| Crystal | Space group | Case | Functional | Remark | Result |
|---|---|---|---|---|---|
| lanthanum manganese cobalt silicide (La2MnCoSi2) | P-4m2 | - | PBEsol | - | volume 19.3 Å³/atom |
| ZnSiPAs | R3m | (11-20) surface, slab thickness = 7.7 Å | LDA | - | ionization energy 5.41 eV |
| zincblende SnC | - | - | PBE | - | volume 16.5 Å³/atom |
| sodium molybdenum oxide (NaMoO2) | R-3m | (11-20) surface, slab thickness = 5.7 Å | r²SCAN | doubtful: the gap is so narrow that the bands may be crossed or inverted | calculated smallest direct gap 0.135 eV |